DFT results

[r2SCAN+rVV10] Tl3AcSc2Se6 (space group C2/m): energy above hull = 41 meV/atom, cohesive energy = 4.45 eV/atom, density = 6.86 g/cm³, formation energy with spin-orbit coupling = -1.449 eV/atom
[r2SCAN shifted to the HSE06 gap + SOC] tetragonal Ba3 Cl4 F4 Pb1 (space group P4mm): refractive index at 589 nm (across c) = 1.84, refractive index at 589 nm (along c) = 1.82
[HSE] rhombohedral Cs2 K1 O12 Pu3 (space group R-3m): computed band gap = 2.46 eV
[r2SCAN+rVV10] Rb2ZnBr4 (space group P21/c): shear modulus = 6.0 GPa, Young's modulus = 16.0 GPa, Poisson ratio = 0.33, density = 3.89 g/cm³, hydrostatic bulk modulus = 15.3 GPa, universal anisotropy index = 0.48